Calculated properties

Q: What does PBEsol give for Si_Mo at a ⟨100⟩-type edge dislocation in Mo (Im-3m, no. 229) (Burgers vector ⟨100⟩, line along ⟨011⟩, glide plane (011), one defect per 8.9 Å of line)?
A: The dNN(Si) at the dislocation core is 2.49 Å, the Löwdin Q(Si), core site is -0.32 e, the distance of the lowest-energy site from the dislocation core centre is 1.7 Å and the excess Voronoi volume of its most stable site in the clean dislocation core is -6.2 %.

Task: estimate the RPBE result for Si on Co's site at the prismatic ⟨a⟩ edge dislocation in Co (P63/mmc) (Burgers vector 1/3⟨11-20⟩, line along [0001], glide plane (1-100), one defect per 8.2 Å of line).
Answer: nearest-neighbor distance of Si in the bulk 2.51 Å, q_Löwdin(Si), bulk -0.68 e and Hirshfeld magnetic moment of Si in the bulk 0.12 μ_B